Simulation summary

compound; symmetry; case; functional; result
ordered NaTa₀.₅Nb₀.₅O₃; R3; v(Na)× center (site 2 of 2), 40-atom cell, from the pure elements; DFT (PBE); formation enthalpy 4.22 eV
LaRhGe₃(100) surface; I4mm; 6.6 Å film; r2SCAN meta-GGA; work function φ 3.97 eV
Al₃As₂Sb; P3m1; Sn(Sb) center, 1 in 4; DFT (PBEsol); substitutional energy 0.89 eV
ordered Ge₀.₇₅Si₀.₂₅O₂; P2/m; F(O) center (site 2 of 4), 12.5% F; r2SCAN meta-GGA; "lattice parameter a 4.502 angstrom; b-axis length 2.827 angstrom; unit-cell parameter c 9.144 angstrom; mean distance between the dopant and its 3 nearest neighbours 2.204 angstrom; relative change in mean atomic volume 8.156 %"